Calculated properties

| compound | symmetry | theory | remark | bulk over shear modulus | longitudinal sound speed [km/s] | transverse sound speed [km/s] | mean sound speed [km/s] | Debye temperature [K] | minimum lattice thermal conductivity [W/(m K)] |
|---|---|---|---|---|---|---|---|---|---|
| GaY4Se2S | P2/m | DFT-r2SCAN | metallic, and in good metals electrons carry most of the heat | 1.65 | 5.03 | 2.91 | 3.23 | 334 | 0.73 |
| Al2CoHf6 | P-62m | DFT-r2SCAN | metallic, and in good metals electrons carry most of the heat | 1.77 | 4.39 | 2.49 | 2.77 | 307 | 0.72 |